Simulation summary

DFT (r2SCAN) gives NbCa₂O₄ (Pbam) a bulk modulus B0 of 143 GPa.

DFT (r2SCAN) predicts that AgScLa₂O (P4/mmm) has a bulk modulus B0 of 69 GPa.

r2SCAN+U predicts that FeCoY₂O₆ (C2/m) has a bulk modulus B0 of 187 GPa.

rVV10 predicts that MgCu2 (Fd-3m) has a bulk modulus B0 of 91 GPa. Experiment gives it a bulk modulus of 89.4 GPa (Voigt average from measured stiffnesses).